First-principles data

cinnabar cadmium telluride (P3₁21, no. 152)
functional: HSE06+D3
calculated lowest direct bandgap: 1.23 eV
density: 6.72 g/cm^3
decomposition energy (negative if stable): 57 meV/atom
experiment: CdTe (F-43m): density 5.85 g/cm³ (polycrystal, hot-pressed); CdTe (zincblende, F-43m): band gap 1.43 eV (298 K)

K2Al4SnTe8 (P4)
functional: hybrid DFT (HSE06)
calculated lowest direct bandgap: 2.20 eV
calculated Eg (with SOC): 1.92 eV

MgAl2Ta2O9 (Cc)
functional: DFT (r2SCAN)
calculated lowest direct bandgap: 3.81 eV
calculated Eg (with SOC): 3.66 eV

orthorhombic dicalcium silicide
functional: hybrid DFT (HSE06)
calculated lowest direct bandgap: 0.71 eV
experiment: band gap 0.9 eV (298 K, from conductivity slope or optical absorption edge, not stated which)